a-InGaZnO₄ (cooling rate 3 K/ps), O atom (bonded to 2 In, 1 Ga and 1 Zn; 2.93 Å from the defect) at interstitial H (charge -1; as a hydroxyl; nearest metals Zn at 2.3 Å, Zn at 2.5 Å, In at 2.6 Å, In at 2.6 Å and Ga at 3.0 Å) | DFT (r2SCAN) (remark: such values missed their lab check; a learned potential made the glass; it may ionize in a larger cell; metals trap two of the electrons, and in HSE06 such forms are almost never as stable as charge +1) | ¹⁷O NMR quadrupolar coupling parameter C_Q: 1.13 MHz | electric field gradient asymmetry parameter: 0.27